BaSnS3 in Pnma, lanthanum at the barium position, in the growth that favours it most | r2SCAN+rVV10 with HSE06 band edges (remark: further charges may be stable) | E_form at the VBM (q = +1): -1.18 eV
monoclinic hafnium oxide, Si(i) migration, q=+4 | DFT-HSE06 (remark: this method missed its lab check) | diffusion barrier in the (1 0 0) plane: 2.54 eV
YIrO4 in P21/c, (001) surface, ending in O over Y, from the bulk band edges | DFT-r2SCAN | IP: 4.8 eV
ZnSn2O5 in Cmcm, hydrogen at an interstitial site | r2SCAN with HSE06 band edges | charge-state transition level (+/0) referenced to the VBM: 2.72 eV | charge-state transition level (+/0) under the CBM: 0.02 eV
C (carbon) in Fd-3m, complex of nitrogen on a lattice site and tin on a lattice site | DFT-HSE06 | net magnetic moment of the defect with charge +1: 0 Bohr magnetons | net magnetic moment of the defect with charge 0: 1 Bohr magnetons | net magnetic moment of the defect with charge -1: 0 Bohr magnetons
beta-silicon nitride, complex of a silicon antisite on the nitrogen site and titanium at the silicon position | DFT-r2SCAN | pair binding energy (positive = bound) for (Si(N)–Ti(Si))[2+] from Si(N)[2+] + Ti(Si)[0]: 1.62 eV | pair binding energy (positive = bound) for (Si(N)–Ti(Si))[+] from Si(N)[+] + Ti(Si)[0]: 0.36 eV | pair binding energy (positive = bound) for (Si(N)–Ti(Si))[0] from Si(N)[+] + Ti(Si)[-]: 1.58 eV | pair binding energy (positive = bound) for (Si(N)–Ti(Si))[2-] from Si(N)[-] + Ti(Si)[-]: -0.11 eV
ordered AgGa0.5Al0.5S2 in I-4, chromium at the gallium position, in the growth that favours it most | r2SCAN with HSE06 band edges | midgap formation energy: 1.22 eV
baddeleyite (zirconia), complex of chlorine at the oxygen position and the zirconium vacancy | DFT-HSE06 (remark: Cl_O–v_Zr can rearrange into a lower defect; v_Zr can rearrange into a lower defect) | pair binding energy (positive = bound) for (Cl(O)–V(Zr))[3-] from Cl(O)[+] + V(Zr)[4-]: 3.13 eV
α-NaFeO2-type SrHfN2 in R-3m, (10-14) surface, ending in N over SrHf | DFT-r2SCAN | mean tensile surface stress (τ_11 + τ_22)/2: 2.3 N/m
BiPtTeO6 in P-31c, (10-13) surface, ending in O over PtO2 | DFT-r2SCAN | workfunction: 5.6 eV
CuRu2O6 in P42/mnm, (101) surface plane, terminated by O over RuO | DFT-r2SCAN | workfunction: 6.4 eV
Ca3SnS4 in P4/mmm, (111) surface plane, terminated by CaS over CaS and CaS and, on the other side, terminated by SnS over CaS | DFT-r2SCAN | average surface energy of the two slab faces: 0.45 J m⁻² | average isotropic surface stress (positive = tensile): 0.6 N/m
ZnPtF6 in R-3, zinc antisite on the platinum site, in the growth that favours it most | r2SCAN with HSE06 band edges (remark: further charges may be stable) | E_form at the VBM (q = -2): 6.05 eV
CoTi2O2(PO4)2 in P21/c, neutral phosphorus vacancy, P-rich | r2SCAN+U | formation energy: 12.9 eV
Li(O2)4 in P2/m, (010) surface plane, terminated by 2 O over 2 O and LiO2 | r2SCAN+rVV10 | workfunction: 5.5 eV
BeCN2 in I-42d, interstitial Li, in equilibrium with the phases into which the crystal would decompose | r2SCAN with HSE06 band edges | E_form at the VBM (q = +1): -1.25 eV
Al2SnTe in I-42d, (110) surface plane, terminated by Al2SnTe over Al2SnTe, from the bulk band edges | r2SCAN+rVV10 | EA: 3.6 eV
Mg2SiSe4 in Pnma, (121) surface, ending in Se over 2 Se | DFT-r2SCAN | displacement of surface selenium atoms away from the middle of the slab: -0.15 Å
Ti3.75Sc1.25Ge3 in P63/mcm, random-alloy phase | DFT-r2SCAN | volume: 17 Å^3/atom
Fe2Se3S in Pm, (100) surface, ending in Se over Fe, from the bulk band edges | DFT-HSE06 | EA: 4.7 eV
YBS3O12 in C2/c, O vacancy, site 8f at 0.15 0.15 0.32 | r2SCAN with HSE06 band edges (remark: further charges may be stable) | N_unpaired (q = +2): 0.00 | N_unpaired (q = +1): 1 | N_unpaired (q = 0): 0.00
ScNbO4 in Pnc2, O vacancy, site 4c at 0.19 0.21 0.29 | r2SCAN with HSE06 band edges (remark: further charges may be stable) | N_unpaired (q = +2): 0.00 | N_unpaired (q = +1): 1 | N_unpaired (q = 0): 0.00
V2FeGe in Ama2, (100) surface plane, terminated by a half layer of V over VFeGe | DFT-r2SCAN | displacement of surface vanadium atoms away from the middle of the slab: -0.03 Å
BaSrCuO3 in Immm, random alloy | DFT-r2SCAN | volume: 16 Å^3/atom